Task: estimate the r²SCAN result for a tantalum substitutional on niobium in NbZr$_{3}$Te$_{8}$ (space group R$\bar{3}$m, No. 166) (1 out of 4).
Answer: density of states within about 0.4 eV of the Fermi level 0.411 states/eV per atom